First-principles data

When Pb3Te4 (R-3m, #166) is calculated with r2SCAN+rVV10, the density is 7.93 g/cm³, the cohesive energy is 3.03 eV/atom and the states at Fermi level is 0.792 per eV per atom.